Simulation summary

HCOOH* → HCOO* + H* on Ru(0001) with 1.3 chd per nm², 1.59 nm² cell, chd: 1,3-cyclohexadiene / harmonic transition-state theory on r²SCAN+rVV10//rev-vdW-DF2 (remark: the same calculation in rev-vdW-DF2 missed its lab check on clean surfaces' barriers; the search may have missed a lower arrangement of the layer) / base-10 logarithm of the forward reaction rate constant in s⁻¹ at 200 °C 12.8 / base-10 logarithm of the forward reaction rate constant in s⁻¹ at 300 °C 12.9 / base-10 logarithm of the forward reaction rate constant in s⁻¹ at 400 °C 12.9 / log10 of the reverse rate constant in s⁻¹ at 300 °C, per site at unit coverages 0.7
reaction HF* → F* + H* on Si-terminated PtSi(011) (axes b < a < c) precovered with 5.7 F per nm², periodic surface cell of 1.58 square nanometres / harmonic transition-state theory on rev-vdW-DF2 (remark: this method missed its lab check on clean surfaces' barriers; the surface itself rearranges; the layer rearranges into a lower form than its reference; counts from the reactant's rearranged layer; the top may be too high, as its layer is in a higher form than the reactant's) / base-10 logarithm of the forward reaction rate constant in s⁻¹ at 200 °C 1.0 / base-10 logarithm of the forward reaction rate constant in s⁻¹ at 300 °C 2.9 / base-10 logarithm of the forward reaction rate constant in s⁻¹ at 400 °C 4.2
reaction IrO(Cp)* → IrO* + (Cp)* on Ir(211) / harmonic transition-state theory on r²SCAN+rVV10//rev-vdW-DF2 (remark: the same calculation in rev-vdW-DF2 missed its lab check on barriers; an adsorbate's ring lies on the surface, and has nearly left its metal; no saddle, as the path falls straight to the products) / base-10 logarithm of the forward reaction rate constant in s⁻¹ at 200 °C 13.0 / base-10 logarithm of the forward reaction rate constant in s⁻¹ at 300 °C 13.1 / base-10 logarithm of the forward reaction rate constant in s⁻¹ at 400 °C 13.1
reaction Al(Me-amd)Cl* → Al(Me-amd)* + Cl* on Al-terminated NiAl(100), Me-amd: N,N'-dimethylacetamidinate / harmonic transition-state theory on RPBE//rev-vdW-DF2 / base-10 logarithm of the forward reaction rate constant in s⁻¹ at 200 °C 1.7 / base-10 logarithm of the forward reaction rate constant in s⁻¹ at 300 °C 3.6 / base-10 logarithm of the forward reaction rate constant in s⁻¹ at 400 °C 4.9 / log10 of the reverse rate constant in s⁻¹ at 300 °C, per site at unit coverages 5.6